Compound & Space group & System & Theory & Mean bond length at the In site for 12-fold coordination [Å] \\
\hline
AlInB4 & Pmmm & 1 + 1 superlattice & PBEsol & 2.561 \\